First-principles data

Crystal	System	Functional	Remark	Result
fluorosilicate glass (SiOF) with 7% F (modelled as Si36F8O68)	reaction Si-F + HCl → Si-Cl + HF of one molecule with one Si-F bond, at one 1.57 Å bond picked as typical, with the attacked Si bonded to 1 F and 3 O, and the leaving F to 1 Si, in the product	r2SCAN+rVV10	the glass is a bond-switching model	Bader charge of the attacked Si 3.20 e; Bader charge of the molecule's Cl -0.74 e
hydrogenated amorphous SiCN with 39 atomic percent hydrogen (simulated as Si36N22C28H54)	reaction Si-N + HF → Si-F + H-N of one molecule with one Si-N bond, at one 1.76 Å bond picked for a low transition state, with the attacked Si bonded to 1 H, 1 N and 2 C, and the leaving N to 3 Si at angles of 106° and 117° to the bond, at the transition state	r2SCAN+rVV10	the glass is a bond-switching model; the highest of 2 saddles	Bader charge of the attacked Si 2.81 e; Bader charge of the leaving N -2.08 e; Bader charge of the molecule's F -0.84 e; Bader charge of the transferred H 0.52 e
Si27C18O45H54 supercell representing low-k OSG (SiCOH) with 2 terminal methyls per 3 Si	reaction Si-CH3 + H2O → Si-OH + CH4 of one molecule with one Si-CH3 bond, at one 1.83 Å bond picked for a low transition state, with the attacked Si bonded to 3 O and 1 C, and the leaving C to 3 H and 1 Si at angles of 110°, 111° and 113° to the bond, before the molecule comes	r2SCAN+rVV10	the glass is a bond-switching model	Bader charge of the attacked Si 3.15 e; Bader charge of the leaving C -0.80 e
hydrogen-free silicon oxycarbide glass with 9 atomic percent carbon (simulated as Si42C10O64)	reaction Si-O + H2 → Si-H + H-O of one molecule with one Si-O bond, at one 1.7 Å bond picked for a low transition state, with the attacked Si bonded to 3 O and 1 C, and the leaving O to 2 Si at an angle of 125° to the bond, with the molecule beside it, before it reacts	r2SCAN+rVV10	the glass is a bond-switching model	Bader charge of the attacked Si 3.09 e; Bader charge of the leaving O -1.62 e; Bader charge of the molecule's attacking H 0.00 e; Bader charge of the transferred H 0.00 e
organosilicate glass (SiCOH) with CH3/Si = 1 (Si22C22O33H66 model)	reaction Si-O + H2 → Si-H + H-O of one molecule with one Si-O bond, at one 1.63 Å bond picked for a low product, with the attacked Si bonded to 3 O and 1 C, and the leaving O to 2 Si at an angle of 135° to the bond, at the transition state	r2SCAN+rVV10	the glass is a bond-switching model	Bader charge of the attacked Si 3.07 e; Bader charge of the leaving O -1.54 e; Bader charge of the molecule's attacking H -0.62 e; Bader charge of the transferred H 0.57 e
carbon-bridged OSG (SiCOH) with bridging CH2:O = 1:3 (model Si32C16O48H32)	reaction Si-O + H2O → Si-OH + H-O of one molecule with one Si-O bond, at one 1.63 Å bond picked for a low transition state, with the attacked Si bonded to 4 O, and the leaving O to 2 Si at an angle of 134° to the bond, before the molecule comes	r2SCAN+rVV10	the glass is a bond-switching model	Bader charge of the attacked Si 3.27 e; Bader charge of the leaving O -1.63 e
Si40O40N18C10H14 model of amorphous SiOCN with 11 at.% hydrogen	reaction Si-O + H2O → Si-OH + H-O of one molecule with one Si-O bond, at one 1.62 Å bond picked as typical, with the attacked Si bonded to 3 O and 1 N, and the leaving O to 2 Si at an angle of 120° to the bond, before the molecule comes	r2SCAN+rVV10	the glass is a bond-switching model	Bader charge of the attacked Si 3.21 e; Bader charge of the leaving O -1.64 e
amorphous MgSiO3	reaction Si-O + H2O → Si-OH + H-O of one molecule with one Si-O bond, at one 1.55 Å bond picked for a low transition state, with the attacked Si bonded to 4 O, and the leaving O to 1 Si and 1 Mg at an angle of 151° to the bond, with the molecule beside it, before it reacts	r2SCAN+rVV10	a learned potential made the glass; other bonds change too	Bader charge of the attacked Si 3.22 e; Bader charge of the leaving O -1.58 e; Bader charge of the molecule's O -1.39 e; Bader charge of the transferred H 0.66 e
Si44N62H26 model of a-SiN:H with 20% hydrogen content	reaction Si-N + H2O → Si-OH + H-N of one molecule with one Si-N bond, at one 1.71 Å bond picked as typical, with the attacked Si bonded to 4 N, and the leaving N to 3 Si at angles of 111° and 131° to the bond, before the molecule comes	r2SCAN+rVV10	the glass is a bond-switching model	Bader charge of the attacked Si 3.09 e; Bader charge of the leaving N -2.32 e
hydrogenated amorphous silicon carbide (SiC:H) with 42% H (modelled as Si40C44H60)	reaction Si-CH3 + NH3 → Si-NH2 + CH4 of one molecule with one Si-CH3 bond, at one 1.85 Å bond picked for a low transition state, with the attacked Si bonded to 4 C, and the leaving C to 3 H and 1 Si at angles of 105°, 111° and 116° to the bond, with the molecule beside it, before it reacts	r2SCAN+rVV10	the glass is a bond-switching model	Bader charge of the attacked Si 2.78 e; Bader charge of the leaving C -0.76 e; Bader charge of the molecule's N -1.22 e; Bader charge of the transferred H 0.41 e
non-crystalline SiO2 of normal mass density from a bond-switching simulation	reaction Si-O + H2O → Si-OH + H-O of one molecule with one Si-O bond, at one 1.62 Å bond picked for a low transition state, with the attacked Si bonded to 4 O, and the leaving O to 2 Si at an angle of 122° to the bond, before the molecule comes	r2SCAN+rVV10	the glass is a bond-switching model	Bader charge of the attacked Si 3.26 e; Bader charge of the leaving O -1.61 e
Si28B24N54C8H10 model of amorphous SiBCN with 8 at.% hydrogen	reaction Si-C + NH3 → Si-NH2 + H-C of one molecule with one Si-C bond, at one 1.82 Å bond picked as typical, with the attacked Si bonded to 3 N and 1 C, and the leaving C to 2 B and 2 Si at angles of 104°, 111° and 119° to the bond, at the transition state	r2SCAN+rVV10	the glass is a bond-switching model; other bonds change too	Bader charge of the attacked Si 3.03 e; Bader charge of the leaving C -2.51 e; Bader charge of the molecule's N -1.58 e; Bader charge of the transferred H 0.38 e
Si4O5N2 (amorphous)	reaction Si-N + NH3 → Si-NH2 + H-N of one molecule with one Si-N bond, at one 1.71 Å bond picked as typical, with the attacked Si bonded to 1 O and 3 N, and the leaving N to 3 Si at angles of 113° and 119° to the bond, before the molecule comes	r2SCAN+rVV10	a learned potential made the glass	Bader charge of the attacked Si 3.13 e; Bader charge of the leaving N -2.32 e
silicon-rich hydrogenated amorphous silicon nitride (SiN:H) with 13% H (modelled as Si52N56H16)	reaction Si-N + NH3 → Si-NH2 + H-N of one molecule with one Si-N bond, at one 1.78 Å bond picked as typical, with the attacked Si bonded to 3 N and 1 Si, and the leaving N to 3 Si at angles of 116° and 122° to the bond, in the product	r2SCAN+rVV10	the glass is a bond-switching model; the attacked bond doesn't fully break	Bader charge of the attacked Si 2.57 e; Bader charge of the leaving N -1.99 e; Bader charge of the molecule's N -1.49 e; Bader charge of the transferred H 0.43 e
glassy SiO_x at x = 1.75 (Si40O70 structural model)	reaction Si-O + HF → Si-F + H-O of one molecule with one Si-O bond, at one 1.62 Å bond picked as typical, with the attacked Si bonded to 4 O, and the leaving O to 2 Si at an angle of 135° to the bond, before the molecule comes	r2SCAN+rVV10	the glass is a bond-switching model	Bader charge of the attacked Si 3.27 e; Bader charge of the leaving O -1.63 e
hydrogenated amorphous SiCN with 21 atomic percent hydrogen (simulated as Si46N32C26H28)	reaction Si-C + HF → Si-F + H-C of one molecule with one Si-C bond, at one 1.96 Å bond picked for a low transition state, with the attacked Si bonded to 1 N and 3 C, and the leaving C to 4 Si at angles of 85°, 110° and 132° to the bond, with the molecule beside it, before it reacts	r2SCAN+rVV10	the glass is a bond-switching model	Bader charge of the attacked Si 2.73 e; Bader charge of the leaving C -2.64 e; Bader charge of the molecule's F -0.81 e; Bader charge of the transferred H 0.71 e
organosilicate glass (SiCOH) with CH3/Si = 1/3 (Si30C10O55H30 model)	reaction Si-CH3 + HCl → Si-Cl + CH4 of one molecule with one Si-CH3 bond, at one 1.83 Å bond picked as typical, with the attacked Si bonded to 3 O and 1 C, and the leaving C to 3 H and 1 Si at angles of 110°, 110° and 112° to the bond, in the product	r2SCAN+rVV10	the glass is a bond-switching model	Bader charge of the attacked Si 3.20 e; Bader charge of the molecule's Cl -0.76 e
amorphous SiOₓ with x = 1.5 (modelled as Si44O66)	reaction Si-Si + H2O → Si-OH + H-Si of one molecule with one Si-Si bond, at one 2.31 Å bond picked as typical, with the attacked Si bonded to 1 O and 3 Si, and the leaving Si to 3 O and 1 Si at angles of 105°, 111° and 116° to the bond, in the product	r2SCAN+rVV10	the glass is a bond-switching model	Bader charge of the attacked Si 1.62 e; Bader charge of the leaving Si 3.15 e; Bader charge of the molecule's O -1.50 e; Bader charge of the transferred H -0.68 e
amorphous phosphosilicate with a 1:8 phosphorus-to-silicon atom ratio (represented by Si32P4O74)	reaction Si-O + H2O → Si-OH + H-O of one molecule with one Si-O bond, at one 1.6 Å bond picked as typical, with the attacked Si bonded to 4 O, and the leaving O to 2 Si at an angle of 161° to the bond, before the molecule comes	r2SCAN+rVV10	the glass is a bond-switching model	Bader charge of the attacked Si 3.27 e; Bader charge of the leaving O -1.63 e
BPSG oxide with atomic ratios B/Si = 3/14 and P/Si = 2/14 (simulation cell Si28B6P4O75)	reaction Si-O + HF → Si-F + H-O of one molecule with one Si-O bond, at one 1.6 Å bond picked for a low transition state, with the attacked Si bonded to 4 O, and the leaving O to 2 Si at an angle of 138° to the bond, with the molecule beside it, before it reacts	r2SCAN+rVV10	the glass is a bond-switching model	Bader charge of the attacked Si 3.26 e; Bader charge of the leaving O -1.63 e; Bader charge of the molecule's F -0.80 e; Bader charge of the transferred H 0.75 e
Si2N2O (amorphous)	reaction Si-O + H2O → Si-OH + H-O of one molecule with one Si-O bond, at one 1.61 Å bond picked as typical, with the attacked Si bonded to 3 O and 1 N, and the leaving O to 2 Si at an angle of 122° to the bond, at the transition state	r2SCAN+rVV10	a learned potential made the glass; the attacked bond doesn't fully break	Bader charge of the attacked Si 3.21 e; Bader charge of the leaving O -1.55 e; Bader charge of the molecule's O -1.36 e; Bader charge of the transferred H 0.62 e
Si3N4 (amorphous)	reaction Si-N + H2S → Si-SH + H-N of one molecule with one Si-N bond, at one 1.74 Å bond picked as typical, with the attacked Si bonded to 4 N, and the leaving N to 3 Si at angles of 109° and 130° to the bond, before the molecule comes	r2SCAN+rVV10	a learned potential made the glass	Bader charge of the attacked Si 3.10 e; Bader charge of the leaving N -2.32 e